Computed values

We ran r2SCAN+rVV10 on La2ZnSe (space group Cmcm) and found that its electrons per atom (filled shells, Se 4p) is 4.4 and its band centre from the Fermi level (filled shells, Se 4p) is -4.30 eV.

When C6H4O2N2 (space group P-1) is calculated with r2SCAN+rVV10, the electrons per atom (filled shells, C 2p) is 2.7, the band centre from the valence band top (filled shells, C 2p) is -5.08 eV, the electrons per atom (filled shells, H 1s) is 0.7, the band centre from the valence band top (filled shells, H 1s) is -5.93 eV, the electrons per atom (filled shells, O 2p) is 4.1 and the band centre from the valence band top (filled shells, O 2p) is -5.02 eV.

We ran DFT (r2SCAN) on Cs2RbScF6 (space group I4/m) and found that its electrons per atom (filled shells, Cs 5p) is 5.9, its band centre from the valence band top (filled shells, Cs 5p) is -4.55 eV, its electrons per atom (filled shells, Rb 4p) is 6.0, its band centre from the valence band top (filled shells, Rb 4p) is -6.60 eV, its electrons per atom (filled shells, Sc 3d) is 1.0 and its band centre from the valence band top (filled shells, Sc 3d) is -1.36 eV.

We ran DFT (r2SCAN) on RbPdRu2O8 (space group C2/m) and found that its electrons per atom (filled shells, O 2p) is 4.7 and its band centre from the valence band top (filled shells, O 2p) is -4.51 eV.

When TiAlSi (space group Cmcm) is calculated with DFT (r2SCAN), the electrons per atom (filled shells, Ti 3d) is 3.1, the band centre from the Fermi level (filled shells, Ti 3d) is -1.99 eV, the electrons per atom (filled shells, Al 3p) is 2.2, the band centre from the Fermi level (filled shells, Al 3p) is -3.90 eV, the electrons per atom (filled shells, Si 3p) is 2.8 and the band centre from the Fermi level (filled shells, Si 3p) is -3.98 eV.

We ran r2SCAN+rVV10 on Ba2InZrS5 (space group Cmc21) and found that its electrons per atom (filled shells, S 3p) is 5.0 and its band centre from the Fermi level (filled shells, S 3p) is -4.19 eV.

When BaCaB2O5 (space group P21/c) is calculated with DFT (r2SCAN), the electrons per atom (filled shells, Ba 5p) is 5.9, the band centre from the valence band top (filled shells, Ba 5p) is -10.36 eV, the electrons per atom (filled shells, B 2p) is 1.1, the band centre from the valence band top (filled shells, B 2p) is -4.11 eV, the electrons per atom (filled shells, O 2p) is 5.1 and the band centre from the valence band top (filled shells, O 2p) is -2.35 eV.

We ran r2SCAN+U on Sr3CrSn2O9 (space group C2/m) and found that its electrons per atom (filled shells, Cr 3d) is 3.9, its band centre from the valence band top (filled shells, Cr 3d) is -3.05 eV, its electrons per atom (filled shells, Sn 5s) is 0.6, its band centre from the valence band top (filled shells, Sn 5s) is -7.20 eV, its electrons per atom (filled shells, Sn 5p) is 0.9 and its band centre from the valence band top (filled shells, Sn 5p) is -4.42 eV.

When AcBiTiO6 (space group P-31c) is calculated with DFT (r2SCAN), the electrons per atom (filled shells, Ac 5f) is 0.4, the band centre from the valence band top (filled shells, Ac 5f) is -1.59 eV, the electrons per atom (filled shells, Ti 3d) is 1.9, the band centre from the valence band top (filled shells, Ti 3d) is -2.51 eV, the electrons per atom (filled shells, O 2p) is 4.9 and the band centre from the valence band top (filled shells, O 2p) is -1.62 eV.

We ran r2SCAN+rVV10 on K2HgSnS4 (space group C2) and found that its electrons per atom (filled shells, K 3p) is 6.0, its band centre from the valence band top (filled shells, K 3p) is -13.08 eV, its electrons per atom (filled shells, Hg 5d) is 9.9, its band centre from the valence band top (filled shells, Hg 5d) is -6.34 eV, its electrons per atom (filled shells, Sn 5s) is 1.2 and its band centre from the valence band top (filled shells, Sn 5s) is -8.05 eV.

We ran DFT (r2SCAN) on Hf3NbFe2 (space group P4/mmm) and found that its electrons per atom (filled shells, Hf 5d) is 3.1, its band centre from the Fermi level (filled shells, Hf 5d) is -2.10 eV, its electrons per atom (filled shells, Nb 4d) is 4.4, its band centre from the Fermi level (filled shells, Nb 4d) is -1.61 eV, its electrons per atom (filled shells, Fe 3d) is 6.9 and its band centre from the Fermi level (filled shells, Fe 3d) is -1.58 eV.

When Y3Sc2Sn3 (space group P63/mcm) is calculated with DFT (r2SCAN), the electrons per atom (filled shells, Sn 5p) is 3.3 and the band centre from the Fermi level (filled shells, Sn 5p) is -2.23 eV.

We ran DFT (r2SCAN) on Mn2Ni2GeSi (space group Pmc21) and found that its electrons per atom (filled shells, Ge 4p) is 3.4, its band centre from the Fermi level (filled shells, Ge 4p) is -4.21 eV, its electrons per atom (filled shells, Si 3p) is 3.3 and its band centre from the Fermi level (filled shells, Si 3p) is -4.33 eV.

We ran DFT (r2SCAN) on Ba4ZnIr3O12 (space group R-3m) and found that its electrons per atom (filled shells, Ba 5p) is 5.9, its band centre from the Fermi level (filled shells, Ba 5p) is -12.07 eV, its electrons per atom (filled shells, Zn 3d) is 9.9, its band centre from the Fermi level (filled shells, Zn 3d) is -5.84 eV, its electrons per atom (filled shells, Ir 5d) is 6.5 and its band centre from the Fermi level (filled shells, Ir 5d) is -4.56 eV.

When HoCuAl (space group P-62m) is calculated with DFT (r2SCAN), the electrons per atom (filled shells, Ho 5d) is 2.2, the band centre from the Fermi level (filled shells, Ho 5d) is -2.20 eV, the electrons per atom (filled shells, Cu 3d) is 9.7, the band centre from the Fermi level (filled shells, Cu 3d) is -3.52 eV, the electrons per atom (filled shells, Al 3p) is 2.5 and the band centre from the Fermi level (filled shells, Al 3p) is -2.58 eV.

When CaNiSn4 (space group Cmcm) is calculated with DFT (r2SCAN), the electrons per atom (filled shells, Ni 3d) is 8.9, the band centre from the Fermi level (filled shells, Ni 3d) is -2.07 eV, the electrons per atom (filled shells, Sn 5s) is 1.6, the band centre from the Fermi level (filled shells, Sn 5s) is -7.21 eV, the electrons per atom (filled shells, Sn 5p) is 2.8 and the band centre from the Fermi level (filled shells, Sn 5p) is -3.10 eV.